DFT results

According to DFT (r2SCAN), Nb2MoRu4Ag [P4/mmm] (-2% biaxial strain in the (001) plane) has a density of states within about 0.2 eV of the Fermi level of 0.796 states/eV per atom, an energy relative to the unstrained cell of 3.406 meV/atom and a mean in-plane stress, positive in tension of -1.755 GPa.